wurtzite AlN (P63mc), B on Al's site next to B on Al's site, charge +1, spin 1/2, about C1 symmetry, nucleus: N with 1 B at 1.60 Å and 2 Al at 1.94 to 1.96 Å, with the most spin / r²SCAN on HSE06 geometries (remark: in a test radical the isotropic part was over 25% off the all-electron value) / ¹⁴N Fermi contact hyperfine constant 51.7 MHz / ¹⁴N anisotropic hyperfine constant b (A∥ = a + 2b) 37.4 MHz
wurtzite GaN (P63mc), Mg on Ga's site next to Mg on Ga's site, charge -1, spin 1/2, about Cs symmetry, nucleus: N with 3 Ga at 1.91 to 1.92 Å and 1 Mg at 2.06 Å, 3.2 Å from the atom with the most spin / HSE06 / ¹⁴N Fermi contact hyperfine constant 5.28 MHz / ¹⁴N anisotropic hyperfine constant b (A∥ = a + 2b) 3.69 MHz / e²Qq/h (¹⁴N) -1.41 MHz / quadrupole asymmetry parameter 0.22 / Voronoi spin population of the atom 0.068 electrons / s-orbital spin population in the atom's PAW sphere 0.003 electrons